Computed values

compound & case & functional & remark & result \\
\hline
InGaZnO$_4$ (amorphous, low density, 5.24 g/cm³) & O atom (neighbours Zn at 1.95 Å (which has 4 O), Zn at 2.06 Å (4 O), In at 2.13 Å (5 O), In at 2.26 Å (4 O); 3.2 Å from the defect) at an O vacancy holding one H (charge 0; as H on metal; the missing O was bonded to 2 In and 1 Ga; nearest metals Ga at 2.0 Å, In at 2.3 Å, In at 2.9 Å, Ga at 3.0 Å and In at 3.5 Å) & HSE06 on r2SCAN geometries & a learned potential made the glass; it may ionize in a larger cell; this form is never the stable one in HSE06 & integrated s spin density within the atom's PAW sphere 0.013 electrons; p-orbital spin population in the atom's PAW sphere 0.048 electrons \\
a-InGaZnO (In:Ga:Zn = 4:2:3) & In atom (neighbours O at 2.17, 2.17, 2.17, 2.21, 2.22 and 2.35 Å; nearest metal Zn at 2.94 Å; 4.78 Å from the defect) at an O vacancy holding one H (charge 0; as H on metal; the missing O was bonded to 1 In, 1 Ga and 2 Zn; nearest metals Zn at 1.8 Å, Ga at 1.9 Å, Zn at 2.1 Å, In at 2.6 Å and Zn at 3.3 Å) & HSE06 on r2SCAN geometries & a learned potential made the glass; it may ionize in a larger cell; this form is never the stable one in HSE06 & integrated s spin density within the atom's PAW sphere 0.008 electrons; p-orbital spin population in the atom's PAW sphere 0.002 electrons; d spin density integrated over the atom's PAW sphere 0.001 electrons \\
amorphous Ga2O3 & Ga atom (neighbours O at 1.85, 1.87 and 1.87 Å; nearest metal Ga at 2.66 Å; 1.19 Å from the defect) with the most spin in its sphere at an O vacancy with one H 3.0 Å away (charge 0; as H on metal; the missing O was bonded to 3 Ga; the metals nearest to the vacant site are Ga at 1.2 Å, Ga at 1.8 Å, Ga at 2.5 Å, Ga at 3.1 Å and Ga at 3.2 Å) & HSE06 on r2SCAN geometries & a learned potential made the glass; this form is never the stable one in HSE06 & integrated s spin density within the atom's PAW sphere 0.121 electrons; p-orbital spin population in the atom's PAW sphere 0.129 electrons; d spin density integrated over the atom's PAW sphere 0.011 electrons \\
a-GaZnO (Ga:Zn = 1:5) & Zn atom (neighbours O at 1.87 and 1.99 Å; nearest metal Zn at 2.98 Å; 3.3 Å from the defect) with the most spin in its sphere at an O vacancy holding one H (charge 0; as H on metal; the missing O was bonded to 2 Ga and 1 Zn; nearest metals Ga at 1.7 Å, Zn at 2.0 Å, Ga at 2.9 Å, Zn at 3.0 Å and Zn at 3.3 Å) & LAK on r2SCAN geometries & a learned potential made the glass; it may ionize in a larger cell; this form is never the stable one in HSE06 & integrated s spin density within the atom's PAW sphere 0.147 electrons; p-orbital spin population in the atom's PAW sphere 0.065 electrons; d spin density integrated over the atom's PAW sphere -0.005 electrons \\
a-GaZnO (Ga:Zn = 1:2) & Ga atom (neighbours O at 1.84, 1.87 and 1.89 Å; nearest metal Zn at 2.57 Å; 2.09 Å from the defect) with the most spin in its sphere at an O vacancy (charge +1; the missing O was bonded to 2 Ga and 1 Zn; nearest metals Zn at 1.4 Å, Ga at 2.1 Å, Ga at 2.5 Å, Ga at 2.7 Å and Ga at 3.3 Å) & HSE06 on r2SCAN geometries & a learned potential made the glass; this form is never the stable one in HSE06 & integrated s spin density within the atom's PAW sphere 0.104 electrons; p-orbital spin population in the atom's PAW sphere 0.126 electrons; d spin density integrated over the atom's PAW sphere 0.008 electrons \\
amorphous Ga-Zn oxide (Ga:Zn = 2:1) & Ga atom (neighbours O at 1.85, 1.94, 1.95, 1.96 and 1.98 Å; nearest metal Ga at 3.09 Å; 4.43 Å from the defect) at an O vacancy (charge +1; the missing O was bonded to 2 Ga and 1 Zn; nearest metals Ga at 1.7 Å, Zn at 2.3 Å, Ga at 3.1 Å, Ga at 3.3 Å and Ga at 3.4 Å) & HSE06 on r2SCAN geometries & a learned potential made the glass; it may ionize in a larger cell; this form is never the stable one in HSE06 & integrated s spin density within the atom's PAW sphere 0.002 electrons; p-orbital spin population in the atom's PAW sphere 0.000 electrons; d spin density integrated over the atom's PAW sphere 0.000 electrons \\